Computed values

Q: What does r²SCAN+rVV10 give for Cs2KAs (space group P63/mmc, hexagonal)?
A: The computed E_g^dir is 0.58 eV.

Task: estimate the r²SCAN+U result for Ba2CoO3 (space group C2/m, monoclinic).
Answer: computed E_g^dir 2.54 eV

Q: What does r²SCAN+D4 give for Sb2HCl5 (space group Pm, monoclinic)?
A: The computed E_g^dir is 3.88 eV.

Q: What does DFT-HSE06 give for CaLaFeH5 (space group Imm2, orthorhombic)?
A: The computed E_g^dir is 1.23 eV.